DFT results

HSE06 run on hafnium zirconium oxide (Hf2ZrO6) (P21/c) finished: computed least direct gap = 5.39 eV